Calculated properties

We ran PBE+D3(BJ) on MgCd₃S₂Se₂ (space group P3m1) (remark: doubtful: it includes the strain energy of another functional's geometry) and found that its E_form is -0.80 eV per atom.